First-principles data

Formula; Symmetry; Case; Method; Remark; Result; experiment
GeNiSi; F-43m; -; DFT (LDA); -; "electronic density of states near the Fermi level (within about 0.2 eV) 0.342 states/eV per atom; average Fermi velocity 7.792 10⁵ m/s"; -
NbSeTe; -; two-dimensional structure, in-plane ε_xx = ε_yy = -1%; DFT-PBE; -; electronic density of states near the Fermi level (within about 0.2 eV) 0.947 states/eV per atom; -
NbMoS3Se; P3m1; -1% uniaxial strain along [1-100]; DFT-PBE; -; electronic density of states near the Fermi level (within about 0.2 eV) 0.443 states/eV per atom; -
MgLu; Pm-3m; -; vdW-DF-cx; -; "electronic density of states near the Fermi level (within about 0.2 eV) 1.137 states/eV per atom; average Fermi velocity 3.726 10⁵ m/s"; -
Hf3ZrN4; C2/m; -; rev-vdW-DF2; -; electronic density of states near the Fermi level (within about 0.2 eV) 0.297 states/eV per atom; -
La3Mg; Pm-3m; -; DFT (r2SCAN); doubtful; "electronic density of states near the Fermi level (within about 0.2 eV) 1.115 states/eV per atom; average Fermi velocity 3.659 10⁵ m/s"; -
TaNbO2Se2; -; two-dimensional structure; WC; -; electronic density of states near the Fermi level (within about 0.2 eV) 0.483 states/eV per atom; -
Pd3Ag3Sn2; Pmm2; -; DFT-PBE; -; electronic density of states near the Fermi level (within about 0.2 eV) 0.405 states/eV per atom; -
MoRu3; Imm2; +1.5% [001] uniaxial strain, lateral dimensions fixed; DFT-PBE; -; "electronic density of states near the Fermi level (within about 0.2 eV) 0.866 states/eV per atom; average Fermi velocity 4.854 10⁵ m/s"; -
Mg3SnSe2Te2; Pmmm; -; DFT-PBE; -; electronic density of states near the Fermi level (within about 0.2 eV) 0.066 states/eV per atom; -
face-centered cubic magnesium; -; -; RPBE; -; "electronic density of states near the Fermi level (within about 0.2 eV) 0.473 states/eV per atom; average Fermi velocity 11.45 10⁵ m/s; G_Hill 14.94 GPa; polycrystalline Young's modulus (Hill) 38.54 GPa; c11 42.52 GPa; c12 24.49 GPa"; "Mg (P63/mmc): Young's modulus = 44.7 GPa (isotropic); Mg (hcp, P63/mmc): shear modulus = 17 GPa"
AuAg7InSn; Pm; -0.8% uniaxial strain along [001]; DFT-PBEsol; -; "electronic density of states near the Fermi level (within about 0.2 eV) 0.306 states/eV per atom; E_strained − E_unstrained 0.305 meV/atom; axial stress under uniaxial loading (tensile positive) -0.640 GPa"; -
Ru9Pt; P-6m2; -; DFT-PBE; -; electronic density of states near the Fermi level (within about 0.2 eV) 0.874 states/eV per atom; -
Ag2CoAl; P3m1; at 2.5 GPa; DFT-PBEsol; -; "electronic density of states near the Fermi level (within about 0.2 eV) 0.627 states/eV per atom; average Fermi velocity 3.919 10⁵ m/s; spin polarization near the Fermi level -40.57 %; largest local spin magnetic moment μ_spin 1.218 μB"; -
Ni2GaSb; Pmn21; +2.4% axial strain in the [001] direction; DFT-PBE; -; electronic density of states near the Fermi level (within about 0.2 eV) 0.342 states/eV per atom; -
TaAg3; Pm-3m; +3% [111] uniaxial strain, lateral dimensions fixed; rev-vdW-DF2; -; electronic density of states near the Fermi level (within about 0.2 eV) 1.936 states/eV per atom; -
SnSi2; P6/mmm; -; LAK; -; "electronic density of states near the Fermi level (within about 0.2 eV) 0.524 states/eV per atom; average Fermi velocity 11.54 10⁵ m/s"; -
HfZr2Nb2C2N3; Imm2; +2.4% uniaxial strain along [100], other dimensions held; DFT-PBEsol; -; "electronic density of states near the Fermi level (within about 0.2 eV) 0.330 states/eV per atom; E_strained − E_unstrained 9.979 meV/atom; axial stress under uniaxial loading (tensile positive) 11.62 GPa"; -
MoAg; Pmma; -; rSCAN; -; "electronic density of states near the Fermi level (within about 0.2 eV) 0.779 states/eV per atom; average Fermi velocity 4.068 10⁵ m/s"; -
Pb2BiTaO6; P4/mmm; -; TPSS; -; electronic density of states near the Fermi level (within about 0.2 eV) 0.171 states/eV per atom; -
WPt3; I4/mmm; -2.25% biaxial strain in the (001) plane, other dimensions held; PW91; -; "electronic density of states near the Fermi level (within about 0.2 eV) 0.641 states/eV per atom; average Fermi velocity 4.711 10⁵ m/s"; -
SrVBi2; I4/mmm; -; DFT-PBE; -; "electronic density of states near the Fermi level (within about 0.2 eV) 0.474 states/eV per atom; spin polarization near the Fermi level 62.68 %; largest local spin magnetic moment μ_spin 3.089 μB"; -
TiTa; Cmmm; +1.2% axial strain in the [100] direction; DFT-PBE; -; "electronic density of states near the Fermi level (within about 0.2 eV) 1.841 states/eV per atom; average Fermi velocity 3.439 10⁵ m/s; E_strained − E_unstrained 0.699 meV/atom; axial stress under uniaxial loading (tensile positive) 0.818 GPa"; -
TaSiC2; P63mc; -; DFT-PBEsol; -; electronic density of states near the Fermi level (within about 0.2 eV) 0.357 states/eV per atom; -